DFT results

Formula	Case	Theory	Remark	Result
Cu on the Al site at the Σ5 (210)[001] symmetric tilt grain boundary of L1_2 Al3Sc	2.68 solutes per nm² of boundary	PBEsol + Landauer transport	the same calculation in r2SCAN missed its lab check on pure metals' clean boundaries; may not be converged	specific resistance added to the clean boundary's 0.62 fΩ m²; specific resistance 2.10 fΩ m²; mean electron reflection probability 54.9 %; Landauer conductance per area 0.2613 ×10¹⁵ S/m²
second transition state in the aqueous cleavage of the Ge-Ge bond of Ge(SiH3)2(OH)-GeH3 (a cluster model of SiGe) by F⁻	3 further explicit waters, etchant at 1 mol/L, direct path with no adduct; at this point: H transfer	ωB97M-V/SMD//B3LYP-D4	-	intrinsic atomic orbital charge on the central Ge 0.87 e; intrinsic atomic orbital charge on the leaving Ge -0.08 e
the reaction SiBrI2* → SiBrI* + I* on Si-terminated tetragonal WSi2(112)	-	rev-vdW-DF2	this method missed its lab check	activation barrier from the adsorbed reactant 0.02 eV
gaseous SnHBr3⁻	doublet, anion of: tribromohydridotin	ωB97X-D3(BJ)	-	Hirshfeld charge on the Sn atom 0.23 e; Hirshfeld charge on the H atom -0.11 e; Hirshfeld charge on each Br atom -0.37 e; Hirshfeld spin population on the Sn atom 0.41; Hirshfeld spin population on the H atom 0.05; Hirshfeld spin population on each Br atom 0.18
clean Ge(001)-2×1	reaction AsH3(g) → AsH2* + H* (dissociative adsorption; AsH2 goes to the Ge atom and H to the Sn atom) at neighbouring atoms of two dimers in one row (bare Ge and bare Sn), 2.56 nm² cell	HSE06-D3(BJ)//r²SCAN+rVV10	not checked against measurements	reaction energy (from the separated reactants to the product) -1.20 eV
m-HfO2(-111) fluorinated to 18.3 F per nm²	reaction Hf* + 4 F* + 2 CH3CN(g) → Hf vacancy + HfF4(CH3CN)2(g) at a top Hf atom (originally bonded to already come out onto the surface, 6.3 Å from its site, and has 6 F), with surface reconstruction, 1.31 nm² surface cell	rev-vdW-DF2//r²SCAN+rVV10	not checked against measurements; the surface has many rebuilt forms, and lower ones may exist; the surface is metastable, as it has a lower form	overall reaction energy per atom removed 1.07 eV
bare W(110)	surface W atom (bonded to 10 W, and to O and Cl of the adsorbate; 0.1 Å above the adsorbate-free surface's top heavy atom) beside the adsorbed product of the step MoO2Cl* → MoO2* + Cl* (earlier: MoO2Cl2 dissociates at its bond to Cl), coverage 0.88 per nm²	r²SCAN+rVV10	the product may have lower forms	shortest bond length W-W 2.64 Å; longest bond length W-W 3.25 Å; bond length W-O (to the adsorbate) 2.19 Å; bond length W-Cl (to the adsorbate) 2.52 Å
polar orthorhombic ZrO2 with Te substituting for 3.12% of the cations	zero stress, one Zr31TeO64 special quasirandom structure (SQS)	DFT-LDA	not checked against measurements	Hill bulk modulus 221 GPa; Hill shear modulus 108 GPa